Simulation summary

formula & space group & method & net magnetization [μB per atom] \\
\hline
Ga$_2$CoGd & Cmmm & r²SCAN & 0.0 \\